DFT results

We ran r²SCAN on LaCo$_2$B$_2$ (I4/mmm, No. 139) and found that its energy below which phonons contribute half of the electrical resistivity at 77 K is 13 meV.
When electrons in SnTaO3 (C2) is calculated with HSE06+SOC, the Seebeck coefficient α for a doping density of 1e+18/cm³ at 900 K is -84 μV K⁻¹, the Seebeck coefficient α for a doping density of 1e+19/cm³ at 900 K is -101 μV K⁻¹ and the Seebeck coefficient α for a doping density of 1e+20/cm³ at 900 K is -87 μV K⁻¹.
We ran r2SCAN+SOC on conduction electrons in PbFCl-type NdSeF and found that its Seebeck coefficient α for a doping density of 1e+18/cm³ at 300 K is -391 μV K⁻¹, its Seebeck coefficient α for a doping density of 1e+19/cm³ at 300 K is -201 μV K⁻¹ and its Seebeck coefficient α for a doping density of 1e+20/cm³ at 300 K is -62 μV K⁻¹.
We ran r2SCAN+U on MnAl$_2$AsO$_8$ (Cmmm, No. 65) and found that its rms atomic displacement of manganese per Cartesian direction at 0 K is 0.034 Å, its rms atomic displacement of aluminum per Cartesian direction at 0 K is 0.043 Å, its rms atomic displacement of arsenic per Cartesian direction at 0 K is 0.031 Å and its rms atomic displacement of oxygen per Cartesian direction at 0 K is 0.049 Å.